Computed values

Calculations on isolated Ti atom on free-standing monolayer h-BN with a four-atom hole (one N and its 3 neighbours) passivated by one H on each of its 6 rim atoms with rev-vdW-DF2 on r2SCAN+rVV10 geometries (remark: the same calculation in r2SCAN+rVV10 missed its lab check) yield an E$_{bind}$ at the most favourable binding site, free-atom reference, positive when bound of 1.00 eV, a relative energy of the permeation transition state (reference: isolated atom) of -0.04 eV, an energy relative to an adatom on the pristine sheet at its deepest site of -0.09 eV and an energy of the penetration transition state referenced to the adatom on the pristine sheet of 0.87 eV.

Calculations on perovskite SrTiO$_3$:La,Al (1 La_Sr + 1 Al_Ti per 4 f.u.) (most stable configuration found, (001)-oriented film, +2% epitaxial strain, P1 symmetry, pseudocubic a ≤ b) with PBEsol on r2SCAN+rVV10 geometries (remark: not checked against measurements; for one orientation of the dopants) yield an average Born effective charge of O along the a axis of -2.89 e, an average Born effective charge of O along the b axis of -2.89 e and a site-averaged BEC of O along c of -2.98 e.

With LDA, we obtain for an SnS-type monolayer of SnS (at +4% strain along the zigzag axis with the other axis held, relaxed from a polar start) (remark: not checked against measurements; the polar form is unstable; another form is lower than the polar one) an E$_{VBM}$ − E$_{vac}$ (top side) of -4.680 eV and a conduction band edge with respect to the vacuum level above the slab of -3.685 eV.

Calculations on gaseous Hf(MeCp)(NMe2)2 (name: bis(dimethylamido)(methylcyclopentadienyl)hafnium) with ωB97X-D3(BJ) yield a Hf Hirshfeld charge of 0.47 e, a Hirshfeld charge of the methylcyclopentadienyl group of -0.09 e, a Hirshfeld charge of the most electron-rich dimethylamido ligand of -0.20 e, a highest Hirshfeld charge on an NMe2 ligand of -0.18 e, a Hirshfeld spin population on the Hf atom of 0.81 and a Hirshfeld ρ$_{spin}$(MeCp) of 0.14.

Calculations on initially bare Mo(100), after adsorbing 5.1 S per nm² (0.79 nm² cell) with r2SCAN+rVV10 (remark: from a provisional projection; r2SCAN+rVV10's magnetism here may be an artefact) yield an avg. ICOHP (Mo–Mo back bonds, intact), before modification, surface Mo binding 2 added S of -2.18 eV and a mean ICOHP of remaining molybdenum–molybdenum back bonds after the modification at surface Mo attached to 2 added S of -1.68 eV.

With DD-PBE0, we obtain for a-InGaZnO$_4$ (cooled at 3 K/ps) with interstitial H (sample #8 (168 atoms), Fermi level at the CBM, relative to ½H$_2$) (remark: a learned potential made the glass; the activation energy is too high, to judge by measurements) a sum of the lowest formation energy and the long-range migration barrier, charge +1 of 0.68 eV.

With rev-vdW-DF2, we obtain for adsorbed HCl on NiSi(111) (mixed Ni/Si termination, Cl precoverage 3.5 nm⁻²) (periodic surface cell of 1.16 square nanometres) a net QTAIM charge on the adsorbate of -0.03 e, a work function change upon adsorption, ΔΦ of 0.04 eV and a highest harmonic wavenumber of the adsorbate of 2623 cm^-1.

With r2SCAN + a Boltzmann size-effect model, we obtain for D022-TiGa$_3$ (space group No. 139) (monocrystalline with (001) top facet, current flow in the plane of that facet and normal to [100], zero surface specularity) (remark: not checked against measurements; its bulk resistivity comes from a calculation that missed its lab check) an electrical resistivity at T = 295 K for a square cross-section interconnect line with 5 nm width of 45.0 μΩ·cm, an electrical resistivity at T = 295 K for a square cross-section interconnect line with 10 nm width of 27.9 μΩ·cm and an electrical resistivity at T = 295 K for a square cross-section interconnect line with 20 nm width of 19.2 μΩ·cm.

Calculations on the TaC(100)-supported Ru_2 cluster (bare support) (lowest-lying isomer found, unreacted with the support) with r2SCAN+rVV10 (remark: this method missed its lab check) yield a binding energy per atom relative to isolated adatoms (positive = bound) of 0.51 eV, a reaction energy for cluster(N) → cluster(N−1) + isolated adatom, all adsorbed of 1.02 eV, an E$_{form}$ per atom (vs. bulk metal) of 1.55 eV and an energy released per atom on forming the adsorbed cluster from free gas-phase atoms (positive if exothermic) of 5.12 eV.

With PBE0-D3(BJ), we obtain for the gas-phase reaction Ta(NtBu)(NEtMe)3 → Ta(NtBu)(NEtMe)2 + NEtMe (remark: not checked against measurements) a DH_298 (bond dissociation enthalpy) of 368.9 kJ mol⁻¹ and an entropy change of the reaction at 298 K and 1 bar of 214 J/(mol K).

Calculations on an In atom (bonded to 5 O at 2.04 to 2.30 Å) in non-crystalline In–Ga–Zn oxide with [In]:[Ga]:[Zn] = 2:3:1 (quenched structure 2, no defects) with HSE06 on r2SCAN geometries (remark: such values missed their lab check, which had only other elements; a learned potential made the glass) yield a C_Q (e²qQ/h) of ¹¹⁵In of -263 MHz.

Calculations on the recoil ejection of F from the surface of α-cristobalite SiO2(101) with 4.9 F per nm² (kick along the outward normal to the F atom, which has 1 F-Si bond to the surface and is outermost, 1.63 nm² cell at 0 K, one trajectory after a recoil of 8.315 eV) with r2SCAN molecular dynamics yield a F kinetic energy perpendicular to the surface at 6.14 fs of 6.24 eV, a F kinetic energy perpendicular to the surface at 13.64 fs of 3.76 eV, a F kinetic energy perpendicular to the surface at 23.45 fs of 2.06 eV, a F kinetic energy perpendicular to the surface at 33.95 fs of 1.32 eV, a F kinetic energy perpendicular to the surface at 49.29 fs of 0.88 eV and a F kinetic energy perpendicular to the surface at 66.99 fs of 0.65 eV.

With r2SCAN+rVV10, we obtain for atomic H on the GaN(0001) surface with its top Ga atoms 75% NH$_2$-capped and 25% NH$_3$-capped (coverage of 0.95 nm⁻²) (remark: a self-trapped state could be lower; the gap nearly closes, so it's sensitive to the cell and method; the slab has an unscreened polarization field) a shortest adsorbate–surface H–N distance of 1.05 Å.

With HSE06 on r2SCAN+rVV10 geometries, we obtain for hexagonal wurtzite Al$_{0.67}$Sc$_{0.33}$N with 8.33% anion-site P doping (zero stress, single Al$_{32}$Sc$_{16}$P$_4$N$_{44}$ SQS, lowest-energy unconstrained switching path found, 48 f.u. reversed) (remark: not checked against measurements) a polarization switching barrier of 54.3 meV per formula unit.

With ωB97X-D3(BJ), we obtain for gaseous BiI3⁺ (doublet, rearranged, cation of: bismuth triiodide) a Bi Hirshfeld charge of 0.58 e, a least positive Hirshfeld charge at a single I center of 0.04 e, a most positive Hirshfeld charge on a single I atom of 0.19 e, a Hirshfeld spin population on the Bi atom of 0.00, a minimum stockholder (Hirshfeld) spin population at an individual I atom of -0.01 and a highest Hirshfeld atomic spin density on any I atom of 0.50.

Calculations on an In atom (neighbours O at 2.04, 2.09, 2.12, 2.14 and 2.31 Å; nearest metal Zn at 2.92 Å; 4.61 Å from the defect) at an O vacancy (charge +1; the missing O was bonded to 2 Ga and 1 Zn; nearest metals Ga at 1.7 Å, Ga at 2.2 Å, Ga at 3.1 Å, Zn at 3.3 Å and Zn at 3.4 Å) in non-crystalline In–Ga–Zn oxide with [In]:[Ga]:[Zn] = 1:1:2 with HSE06 on r2SCAN geometries (remark: not checked against measurements; a learned potential made the glass; this method's Ga and In couplings were 30 to 70% too small in two measured radicals; the isotropic part lacks core polarization; this form is never the stable one in HSE06) yield an isotropic hyperfine parameter a for In-115 of 162 MHz, a principal hyperfine parameter A$_{ii}$ of ¹¹⁵In (smallest in magnitude) of 159 MHz, a principal value of A(¹¹⁵In) with the second-largest magnitude of 160 MHz and a largest-magnitude principal value of the ¹¹⁵In hyperfine tensor of 168 MHz.

Calculations on the aqueous cleavage of the Nb-O bond of NbO(OH)2-ONbO(OH)2 (a cluster model of Nb2O5) by acid hydrolysis with H3O⁺ (3 further explicit waters, etchant at 1 mol/L, hydrolysis) with ωB97M-V/SMD//B3LYP-D4 (remark: this method missed its lab check; in ωB97M-V/SMD it lies below a neighboring minimum, so is no barrier from that side; includes the metal's uptake of water; the metal may hold too few waters; forms with a further bridge, which can be much lower, were left out) yield a transition-state Gibbs energy with respect to the separated reactants (Nb–O scission, 25 °C) of 34.0 kJ mol⁻¹.

Calculations on one H2O molecule in a-Sc$_2$O$_3$ with PBE0-D3(BJ) on r2SCAN+rVV10 geometries (remark: not checked against measurements; a learned potential made the glass; for the intact gas, which may also react with the glass) yield a solution energy at the most stable site (relative to the free gas, negative if bound, median of 5 cells) of -0.12 eV.

Calculations on tetragonal (P42/nmc) Hf0.5Zr0.5O2 with Ba on 3.12% of the cation sites and compensating vacancies on 1.56% of the O sites (clamped to the polar phase's (111) plane at +1% biaxial strain, in its own lowest orientation, one quasi-random Zr16Hf15BaO63 cell) with r2SCAN+rVV10 (remark: the tetragonal cell is distorted, and is tetragonal only on average) yield an effective coordination number of O of 3.4 and a mean bond length around O of 2.152 Å.

With PBEsol ΔSCF on r2SCAN+rVV10 geometries, we obtain for a C atom (in C10H24MoN3; bonded to N and 3 C; one of 2 alike) of the adsorbed product of the step N-H* + Mo(NtBu)2(NMe2)2 → N-Mo(NtBu)2(NMe2)* + HNMe2 on β-Si3N4(0001) with 6.0 NH2 and 6.0 NH per nm² (coverage 0.67 per nm²) (remark: not checked against measurements; the product may have lower forms) a core-level C 1s binding-energy shift (relative to C bonded to N and 3 C in gaseous Mo(NtBu)2(NMe2)2) of -0.81 eV.

Calculations on the aqueous cleavage of the Si-O bond of Si(OH)3-OSi(OH)3 (a cluster model of SiO2) by acid hydrolysis with H3O⁺ (no further explicit waters, etchant at 1 mol/L, associative path) with ωB97M-V/C-PCM//B3LYP-D4 (remark: this method missed its lab check; with so few waters the separated reactants lie too high, so the etchant seems too reactive) yield a relative Gibbs energy of the pre-reactive complex (25 °C, separated reactants as zero) of -32.3 kJ mol⁻¹, a ΔG of TS1 for Si-O bond formation at 25 °C with respect to the separate reactants of 46.1 kJ mol⁻¹, a relative Gibbs energy of the intermediate adduct (25 °C, separated reactants taken as zero) of 29.3 kJ mol⁻¹, a G(TS2) − G(separated reactants) for the Si–O bond-breaking step at 25 °C of 40.0 kJ mol⁻¹ and a Gibbs energy ΔG of the post-reactive complex relative to the reactants at infinite separation (25 °C) of 8.2 kJ mol⁻¹.

Calculations on Al substituting for Ir at the asymmetric 52.2° grain boundary (3 -4 0)/(2 -11 10) (Σ75) in CsCl-type IrAl (lowest arrangement found, 1.49 antisite atoms per nm²) with PBEsol (remark: not checked against measurements) yield a total segregation energy divided by the number of antisite atoms (from substitutional sites in bulk IrAl, negative if bound) of -2.48 eV.

Calculations on the aqueous cleavage of the In-O bond of [In(OH)3-OSi(OH)3]⁻ (a cluster model of a silicate of In) by H2O2 (keeping its O-O bond) (3 further explicit waters, etchant at 1 mol/L, a path on which the metal first binds the new group) with PBE0-D3(BJ)/SMD//B3LYP-D4 (remark: this method missed its lab check; includes the metal's uptake of water; the metal may hold too few waters; forms with a further bridge, which can be much lower, were left out) yield a relative Gibbs energy of the pre-reactive complex (25 °C, separated reactants as zero) of -12.5 kJ mol⁻¹, a ΔG of TS1 for In-O bond formation at 25 °C with respect to the separate reactants of -1.8 kJ mol⁻¹, a ΔG for forming the first intermediate, with the bond unbroken and a new non-water ligand on the metal, from the separate reactants at 25 °C of -3.6 kJ mol⁻¹, a ΔG(separated reactants → TS2) at 25 °C with 2 H transfers in TS2 of 20.5 kJ mol⁻¹, a ΔG(IM2) relative to isolated reactants (bond unbroken, new metal-bound group other than H₂O, T = 25 °C) of 18.3 kJ mol⁻¹ and a G$_{rel}$ of the 3rd TS (In-O bond-breaking step, T = 25 °C, zero at isolated reactants) of 24.0 kJ mol⁻¹.

With PBEsol, we obtain for interstitial Mn in monoclinic HfO2 (space group P21/c) (in the lowest form on its migration path) (remark: a rival form or path lies close; the supercell may bias an open shell's anisotropy; not checked against measurements) a min eig(P$_{ij}$), elastic dipole tensor, q = +3, E$_F$ − E$_{VBM}$ = 0 (positive for expansion) of 0.4 eV, an elastic dipole tensor, middle principal component, q = +3, E$_F$ at VBM, positive if the defect expands the lattice of 9.9 eV and a largest principal value of the elastic dipole tensor in charge state +3 with the Fermi level at the VBM (positive for lattice expansion) of 18.0 eV.